First-principles data

[r2SCAN on HSE06 geometries] w-AlN, titanium incorporated on the aluminum sublattice (Ti_Al), charge -1, spin 1, about C3v symmetry, nucleus: N with 3 Al at 1.83 to 1.85 Å and 1 Ti at 2.07 Å, 2.07 Å from the atom with the most spin, mean of 3 alike (remark: in a test radical the isotropic part was over 25% off the all-electron value): isotropic ¹⁴N hyperfine coupling a = -0.94 MHz, axial ¹⁴N hyperfine coupling b (A∥ = a + 2b) = 0.52 MHz
[HSE06] h-BN (P6₃/mmc), beryllium-nitrogen pair (Be_B–N_B), at the measured lattice, charge 0, spin 1/2, about Cs symmetry, nucleus: N with 1 N at 1.40 Å and 2 B at 1.46 to 1.51 Å, 1.4 Å from the atom with the most spin: isotropic ¹⁴N hyperfine coupling a = -0.41 MHz, axial ¹⁴N hyperfine coupling b (A∥ = a + 2b) = 4.91 MHz, quadrupole coupling eQVzz/h of ¹⁴N = 5.64 MHz, field-gradient asymmetry η = 0.27, net spin on the atom (in its Voronoi cell) = 0.076 electrons, net p spin on the atom (in its PAW sphere) = 0.041 electrons
[r2SCAN on HSE06 geometries] wurtzite GaN, scandium-zinc pair (Sc_Ga–Zn_Ga), charge 0, spin 1/2, about Cs symmetry, nucleus: N with 2 Ga at 1.91 Å, 1 Zn at 1.97 Å and 1 Sc at 2.06 Å, 3.25 Å from the atom with the most spin (remark: in a test radical the isotropic part was over 25% off the all-electron value): isotropic ¹⁴N hyperfine coupling a = 4.37 MHz, axial ¹⁴N hyperfine coupling b (A∥ = a + 2b) = 4.05 MHz
[PBEsol on HSE06 geometries] beta-Si₃N₄ (P6₃/m), palladium incorporated on the silicon sublattice (Pd_Si), charge +1, spin 1/2, about Cs symmetry, nucleus: N with 3 Si at 1.71 to 1.73 Å, 4.39 Å from the atom with the most spin: isotropic ¹⁴N hyperfine coupling a = 3.25 MHz, axial ¹⁴N hyperfine coupling b (A∥ = a + 2b) = 1.56 MHz, quadrupole coupling eQVzz/h of ¹⁴N = -1.82 MHz, net spin on the atom (in its Voronoi cell) = 0.030 electrons